Computed values

With ωB97M-V//r²SCAN+rVV10, we obtain for the reaction Hf(acac)2* + 2 F* → Hf vacancy + HfF2(acac)2(g) at a top Hf atom (originally bonded to 6 F; already out on the surface, 6.3 Å from its lattice site) on fluorinated monoclinic HfO2(-111), with 18.3 F per nm² (in a rebuilt form of the surface, 1.31 nm² cell) (remark: not checked against measurements; the surface has many rebuilt forms, and lower ones may exist; the surface is metastable, as it has a lower form) an etch product desorption energy of 3.81 eV.

With r²SCAN+rVV10, we obtain for monoclinic (P21/c) Hf0.5Zr0.5O2 where La and Ti occupy 12.5% and 6.25% of the cation sites and compensating vacancies occupy 3.12% of the O sites (zero pressure, one Hf13Zr13La4Ti2O62 SQS) a mass density ρ of 7.511 g/cc and an effective phonon frequency of the polar modes of 308 cm-1.